- LuSBr (space group Pmmn), As-for-S substitution (As_S), on 1 of 8 sublattice sites: HSE06+D3(BJ) computed maximum gap around the Fermi energy 1.813 eV, computed E_gap (HOMO-LUMO) 1.145 eV, total spin moment m_s of the cell 1 Bohr magnetons, max. atomic spin moment m_s 0.501 Bohr magnetons
- Cd2SSe (space group I-42d), (110) surface, 4.2 Å thick film: hybrid DFT (HSE06) computed E_g^dir 2.909 eV
- CoRhAs2P2 (space group Pc): r2SCAN0 median optical transition energy 4.508 eV
- YbCuBi (space group P63mc): hybrid DFT (HSE06) (remark: doubtful: it includes the strain energy of another functional's geometry) formation energy -0.58 eV atom⁻¹
- TaMo3S7Se (space group P3m1): DFT (r2SCAN) density of states N(E) averaged over approximately E_F ± 0.4 eV 0.188 states/eV per atom
- Lu2Cu2In (space group P4/mbm), (101) surface, 9.8 Å thick film: hybrid DFT (HSE06) (remark: doubtful: it includes the strain energy of another functional's geometry) surface energy per unit area 1.34 J m⁻²
- Cd2Zn5Te7 (space group R3m), neutral Zn vacancy (V_Zn) (site 5 of 5), 42-site supercell, all Δμ = 0 relative to the elemental phases: rev-vdW-DF2 (remark: doubtful: it includes the strain energy of another functional's geometry) formation energy 2.16 eV
- Ca5Mg (space group P4/mmm): SevenNet-l3i5 (machine-learned potential) (remark: doubtful: it relaxed to a cell whose proportions differ from the given one's by over 8%; without LO-TO splitting) highest Γ-point phonon frequency 182 cm⁻¹
- Cd2MgZnTe4 (space group Amm2): DFT-PBEsol volume per atom 32.3 Å³/atom
- BaCuSn (space group C2/m), (010) surface, 4.4 Å thick film: DFT (r2SCAN) density of states N(E) averaged over approximately E_F ± 0.2 eV 0.550 states/eV per atom
- SrZn2GeSi (space group I4mm), (100) surface, 8.7 Å thick film: DFT-PBEsol (remark: doubtful) density of states N(E) averaged over approximately E_F ± 0.2 eV 0.324 states/eV per atom
- Sb2Se3 (space group P21/c), 2D form, N = 2 layers: HSE06+D3(BJ) computed E_g^dir 1.721 eV; vs expt.: bulk Sb2Se3 (phase not stated): smallest direct gap = 1.17 eV (polycrystal, stoichiometric)
- MoRh2Co (space group Pmm2): DFT-PBEsol net magnetic moment μ 0.09 Bohr magnetons per atom
- Zr2Ni2GeSb (space group I-42d): HISS computed electronic band gap 0.00 eV
- Mo5WAl8 (space group Amm2): DFT (r2SCAN) density of states N(E) averaged over approximately E_F ± 0.4 eV 0.647 states/eV per atom
- Y2PtTe (space group R3m), (11-20) surface, 10.3 Å thick film: DFT (r2SCAN) work function φ 3.36 eV
- In5Ga3P6As2 (space group Pm), neutral P vacancy (site 5 of 6), 32-atom cell: hybrid DFT (HSE06) (remark: doubtful: the run may have ended in a false, metastable or unconverged electronic or spin state) total spin moment m_s of the cell 0.000 Bohr magnetons, max. atomic spin moment m_s 0.000 Bohr magnetons
- Mg3AlB8 (space group P6/mmm), neutral interstitial H (H_i), 48-site supercell, all Δμ = 0 relative to the elemental phases: optB88-vdW (remark: doubtful: it includes the strain energy of another functional's geometry) formation energy 0.86 eV
- Mg3Y3CuZn2 (space group P-62m), (10-10) surface, 19.2 Å film: DFT (r2SCAN) surface energy per unit area 1.32 J m⁻²
- CaScCuS2Te (space group Cmcm), neutral Te-on-Cu antisite (Te_Cu), supercell size: 36 atoms: hybrid DFT (HSE06) computed E_gap (HOMO-LUMO) 0.000 eV
- rock salt YN (space group Fm-3m), Pb-for-Y substitution (Pb_Y), on 1 of 16 sublattice sites: PET-OMat-S (machine-learned potential) energy of substitution 5.60 eV
- CaLaYAg (space group P4mm), (110) surface, 12.8 Å thick film: hybrid DFT (HSE06) density of states N(E) averaged over approximately E_F ± 0.2 eV 0.782 states/eV per atom
- InSbSe3, neutral Sb vacancy (V_Sb) in a sheet, 35-site supercell, all Δμ = 0 relative to the elemental phases: DFT (LDA) (remark: doubtful: it includes the strain energy of another functional's geometry) formation energy 2.34 eV
- MnFe2Ni (space group I4/mmm): hybrid DFT (HSE06) density of states N(E) averaged over approximately E_F ± 0.2 eV 0.542 states/eV per atom, spin polarization around the Fermi energy -63.29 %, max. atomic spin moment m_s 3.619 Bohr magnetons
- CsH2N (space group P1), C-for-N substitution (C_N), on 1 of 8 sublattice sites: RS-DDH computed maximum gap around the Fermi energy 4.753 eV, computed E_gap (HOMO-LUMO) 4.753 eV, total spin moment m_s of the cell 1 Bohr magnetons, max. atomic spin moment m_s 0.410 Bohr magnetons
- PdAu2Al6 (space group C2/m), neutral Al vacancy (V_Al) (next to 6 Al, 2 Au and 2 Pd), supercell size: 45 atoms: GAM density of states N(E) averaged over approximately E_F ± 0.4 eV 0.334 states/eV per atom
- Hf3Ta2NbC6 (space group P3m1), Zr-for-Hf substitution (Zr_Hf) (site 2 of 3), on 1 of 9 sublattice sites: hybrid DFT (HSE06) density of states N(E) averaged over approximately E_F ± 0.4 eV 0.202 states/eV per atom
- Y5Zn (space group P4/mmm), (110) surface, 7.5 Å thick film: DFT (r2SCAN) work function φ 2.98 eV
- BeP2 (space group C2/c), Te substituting for P (site 1 of 5), 1 in 16: hybrid DFT (HSE06) energy of substitution 2.03 eV
- Sc3AuAl2 (space group P4/mmm), (110) surface, 9.6 Å film: DFT (r2SCAN) surface energy per unit area 1.35 J m⁻²
- Ag5Al (space group P4/mmm), neutral Al interstitial, 24-atom cell: optB86b-vdW density of states N(E) averaged over approximately E_F ± 0.4 eV 0.246 states/eV per atom
- ZrI3 (space group P-31m), neutral interstitial N (N_i), supercell size: 24 atoms: HSE06+D3(BJ) computed maximum gap around the Fermi energy 0.790 eV, computed E_gap (HOMO-LUMO) 0.790 eV, total spin moment m_s of the cell 1 Bohr magnetons, max. atomic spin moment m_s 0.298 Bohr magnetons